Compound	Method	Remark	Shortest bond from adsorbate Co to surface Al [Å]	Shortest bond from adsorbate Co to surface Co [Å]	Shortest bond from adsorbate C to surface Al [Å]	Shortest bond from adsorbate C to surface Co [Å]	Longest Co-C bond length within the adsorbate [Å]	C-C bond length within the adsorbate [Å]
Al/Co-terminated CoAl(110) with adsorbed Co(CH$_2$CHCH)(CO)$_3$	rev-vdW-DF2	the program warned about an electronic state; some starts fell apart, so it may be short-lived	2.35	2.52	2.04	1.86	2.26	1.45